Computed values

formula & system & functional & remark & Ti 2p3/2 CLS relative to the substrate component [eV] \\
\hline
bare, unpassivated (100) TiN & surface Ti atom (bonded to 5 N, and to O of the adsorbate; level with the adsorbate-free surface's top heavy atom; one of 2 alike) beside reacted tBuCOOH (split into C5H9O2 (on Ti) and H (on Ti)), areal coverage of 0.86 per square nanometer & PBEsol ΔSCF on r²SCAN+rVV10 geometries & its lab check passed, but had no case like this; other products may be lower & 0.34 \\